First-principles data

Calculations on In4AlP4As (space group R3m) (+2% biaxial strain in the (11-20) plane, other dimensions held) with GFN1-xTB (tight binding) yield a strain energy of 9.075 meV/atom and an avg. in-plane stress (+ = tension) of 2.726 GPa.
With PET-MAD-S 1.6 (machine-learned potential), we obtain for trigonal Nb3Al2Mo4 (space group #164) (-4.5% axial strain in the [1-100] direction) a strain energy of 23.50 meV/atom and a uniaxial stress σ (positive in tension) of -10.39 GPa.
With DFT-PBEsol, we obtain for wadsleyite (Mg2SiO4) (space group Imma) (+1.2% biaxial strain in the (001) plane) a strain energy of 2.731 meV/atom and an avg. in-plane stress (+ = tension) of 3.959 GPa.
With DFT (r2SCAN), we obtain for cubic Cs2RbRhO6 (space group #225) ((001) in-plane biaxial strain of +2%) a strain energy of 3.787 meV/atom and an avg. in-plane stress (+ = tension) of 1.635 GPa.
Calculations on wurtzite CdTe (space group #186) ((10-10) in-plane biaxial strain of -1.6%) with MACE-MPA-0+D3(BJ) (machine-learned potential) yield a strain energy of 2.681 meV/atom and an avg. in-plane stress (+ = tension) of -0.752 GPa.
With HISS, we obtain for hexagonal CaRh3Ge2 (space group #191) (-2% axial strain in the [0001] direction) a strain energy of 4.312 meV/atom and a uniaxial stress σ (positive in tension) of -4.338 GPa.
Calculations on NiO (space group R-3m) (-0.75% uniaxial strain along [1-100]) with rigid-ion Morse (force field) yield a strain energy of 0.493 meV/atom and a uniaxial stress σ (positive in tension) of -2.257 GPa.
With DFT (r2SCAN), we obtain for monoclinic Hf4TeSe3 (space group #5) ((010) in-plane biaxial strain of +0.8%) a strain energy of 1.936 meV/atom and an avg. in-plane stress (+ = tension) of 1.894 GPa.
With DFT-PBEsol, we obtain for trigonal Rh4NiCu (space group #156) (uniaxially strained by -2.4% along [0001], zero transverse strain) (remark: doubtful) a strain energy of 9.845 meV/atom.
With DFT (r2SCAN), we obtain for 87R-SiC (+1.5% axial strain in the [1-100] direction) a strain energy of 3.546 meV/atom and a uniaxial stress σ (positive in tension) of 7.309 GPa.
Calculations on Mn3N2 (space group I4/mmm) (+2% biaxial strain in the (001) plane, other dimensions held) with DFT-PBEsol (remark: not the ground state; doubtful: a control may not isolate what it is meant to, or may not be quite as described) yield a strain energy of 17.07 meV/atom and an avg. in-plane stress (+ = tension) of 7.166 GPa.
With MACE-MPA-0 (machine-learned potential), we obtain for Ca2MnBiO6 (space group C2/m) (-2.4% uniaxial strain along [010]) a strain energy of 4.217 meV/atom and a uniaxial stress σ (positive in tension) of -4.311 GPa.
With PET-OMat-S (machine-learned potential), we obtain for Mg2Ir2Ga3 (space group C2/m) (+1.2% biaxial strain in the (001) plane) a strain energy of 1.701 meV/atom and an avg. in-plane stress (+ = tension) of 1.310 GPa.
With PET-OMAD-S (machine-learned potential), we obtain for cooperite (PtS) ((001) in-plane biaxial strain of +1.5%) a strain energy of 3.279 meV/atom and an avg. in-plane stress (+ = tension) of 1.841 GPa.
With GFN1-xTB (tight binding), we obtain for Ti6O (space group P-31m) (-1% uniaxial strain along [0001]) a strain energy of 0.550 meV/atom and a uniaxial stress σ (positive in tension) of -1.822 GPa.
Calculations on zincblende MgTe ((110) in-plane biaxial strain of -0.5%) with DFT-PBEsol yield a strain energy of 0.296 meV/atom and an avg. in-plane stress (+ = tension) of -0.276 GPa.
With DFT (LDA), we obtain for scheelite-type NaO4I (space group I41/a) (-0.5% biaxial strain in the (001) plane) a strain energy of 0.187 meV/atom and an avg. in-plane stress (+ = tension) of -0.478 GPa.
Calculations on tetragonal La2PdPtGe2N2 (space group #115) (+0.8% axial strain in the [110] direction) with PET-OMat-S (machine-learned potential) yield a strain energy of 0.412 meV/atom and a uniaxial stress σ (positive in tension) of 0.860 GPa.
With GFN1-xTB (tight binding), we obtain for zinc-blende BeSe (space group F-43m) (-3% biaxial strain in the (111) plane, other dimensions held) a strain energy of 24.32 meV/atom and an avg. in-plane stress (+ = tension) of -8.202 GPa.
Calculations on Ti3NbC2N2 (space group R3m) (-1.5% uniaxial strain along [11-20]) with GFN1-xTB (tight binding) yield a strain energy of 2.079 meV/atom and a uniaxial stress σ (positive in tension) of -5.117 GPa.
Calculations on tetragonal VW8 (space group #139) ([100], [001] shear strain component = +5.4%) with SevenNet-0 (machine-learned potential) yield a strain energy of 4.240 meV/atom and a stress in shear of 1.815 GPa.
With PET-OMat-S+D3(BJ) (machine-learned potential), we obtain for AlGaS2Se (space group Cmc21) (+1.6% biaxial strain in the (010) plane) a strain energy of 5.216 meV/atom and an avg. in-plane stress (+ = tension) of 2.479 GPa.
With EAM (force field), we obtain for Fe3Co4Pd (space group Pm) (-0.75% biaxial strain in the (001) plane) a strain energy of 0.520 meV/atom and an avg. in-plane stress (+ = tension) of -0.915 GPa.
Calculations on orthorhombic Au2ZnSiSe4 (space group #31) (-1% axial strain in the [001] direction) with MACE-MPA-0+D3(BJ) (machine-learned potential) yield a strain energy of 0.369 meV/atom and a uniaxial stress σ (positive in tension) of -0.518 GPa.
Calculations on trigonal Co6PtGe4 (space group #156) ((0001) in-plane biaxial strain of +1.5%) with DFT (r2SCAN) (remark: doubtful) yield a strain energy of 5.357 meV/atom and an avg. in-plane stress (+ = tension) of 4.040 GPa.
Calculations on rhombohedral YSc4N5 (space group #166) (-2% axial strain in the [1-100] direction) with MACE-MPA-0 (machine-learned potential) yield a strain energy of 5.487 meV/atom and a uniaxial stress σ (positive in tension) of -7.266 GPa.
Calculations on monoclinic La2Mo2C3 (space group #12) ((100) in-plane biaxial strain of +1.5%) with DFT (r2SCAN) yield a strain energy of 3.797 meV/atom and an avg. in-plane stress (+ = tension) of 2.439 GPa.
Calculations on monoclinic HfWO5 (space group #6) ((001) in-plane biaxial strain of +2%) with PET-OMat-S (machine-learned potential) yield a strain energy of 13.32 meV/atom and an avg. in-plane stress (+ = tension) of 7.769 GPa.
Calculations on tetragonal InSe (space group #139) (+1% biaxial (001) strain at constant perpendicular cell length) with PET-OMat-S (machine-learned potential) yield a strain energy of 1.754 meV/atom and an avg. in-plane stress (+ = tension) of 1.060 GPa.
With Stillinger-Weber (force field), we obtain for orthorhombic HgZn4S3Se2 (space group #44) (+2.4% biaxial (100) strain at constant perpendicular cell length) a strain energy of 13.02 meV/atom and an avg. in-plane stress (+ = tension) of 3.799 GPa.
Calculations on MoN (space group P63/mmc) (-1.5% biaxial strain in the (11-20) plane, other dimensions held) with DFT (r2SCAN) (remark: doubtful) yield a strain energy of 13.46 meV/atom.
With CHGNet 0.3.0 (machine-learned potential), we obtain for B20 MnSi (space group #198) ((110) in-plane biaxial strain of +1%) a strain energy of 0.967 meV/atom and an avg. in-plane stress (+ = tension) of 1.171 GPa.